Computed values

1. CuPt-ordered In2AsSb (R3m): PBE+D3(BJ) (remark: doubtful: it includes the strain energy of another functional's geometry) energy of formation -0.10 eV per atom